## Ba2PuTaO6 (C2/m)
r²SCAN+U results
dNN(Ta–O): 2.00 Å
dNN(Pu–O): 2.32 Å
dNN(Ba–O): 2.72 Å

## LaAgAu2 (Fm-3m)
DFT (r2SCAN) results
dNN(Ag–Au): 3.09 Å
dNN(La–Au): 3.09 Å

## Sr2InUO6 (P2_1/c)
r²SCAN+U results
dNN(U–O): 2.15 Å
dNN(In–O): 2.18 Å
dNN(Sr–O): 2.51 Å

## Nb5V5Ge6 (Amm2)
DFT (r2SCAN) results
V–V nearest-neighbor distance: 2.48 Å
dNN(V–Ge): 2.52 Å
dNN(Nb–Ge): 2.60 Å

## NaCr2Cl6 (C2/m)
r²SCAN+U results
dNN(Cr–Cl): 2.37 Å
dNN(Na–Cl): 2.80 Å

## Pb2OBrF (Cmme)
DFT (r2SCAN) results
dNN(Pb–O): 2.33 Å
dNN(Pb–F): 2.54 Å
dNN(Pb–Br): 3.29 Å

## Ni7Pt3 (Pmm2)
DFT (r2SCAN) results
Ni–Ni nearest-neighbor distance: 2.39 Å
dNN(Ni–Pt): 2.57 Å

## C6H4Br2S3 (P21/c)
r²SCAN+rVV10 results
dNN(C–H): 1.09 Å
C–C nearest-neighbor distance: 1.37 Å
dNN(C–S): 1.71 Å
dNN(C–Br): 1.87 Å

## La3Bi2Te (P-3m1)
r²SCAN+rVV10 results
dNN(La–Bi): 3.27 Å
dNN(La–Te): 3.29 Å

## KLiGaI3 (P2_1/m)
r²SCAN+rVV10 results
dNN(Li–I): 2.70 Å
dNN(Ga–I): 3.07 Å
dNN(K–I): 3.49 Å

## Li2YPO (P4/mmm)
DFT (r2SCAN) results
dNN(Li–O): 2.00 Å
dNN(Y–O): 2.28 Å
dNN(Y–P): 2.83 Å

## Na3NpV2S6 (C2/m)
DFT (r2SCAN) results
dNN(V–S): 2.50 Å
dNN(Np–S): 2.67 Å
dNN(Na–S): 2.77 Å

## GaNpCl4 (R-3m)
r²SCAN+rVV10 results
dNN(Np–Cl): 2.74 Å
dNN(Ga–Cl): 3.08 Å

## Ag3Al4 (I4mm)
DFT (r2SCAN) results
dNN(Ag–Al): 2.79 Å
Al–Al nearest-neighbor distance: 2.84 Å

## Sc5Ru4Ir (P4/mmm)
DFT (r2SCAN) results
dNN(Sc–Ru): 2.75 Å
dNN(Sc–Ir): 2.79 Å

## Sr2AgTe3 (Cmcm)
r²SCAN+rVV10 results
dNN(Ag–Te): 2.79 Å
dNN(Sr–Te): 3.25 Å